Computed values

HSE predicts that a Si vacancy with added 2 H near the interface of SiO2 on the polar faces of 4H-SiC (0.7 Å into the 4H-SiC from interface 1, the Si face, (0001), of 4H-SiC against SiO2) (remark: one site in one model; the defect moves or rebonds away from this site; includes a wider rearrangement of the stack; not checked against measurements) has a binding energy (positive if bound) relative to 2 free H atoms (Fermi level at mid-gap of 4H-SiC) of 6.80 eV.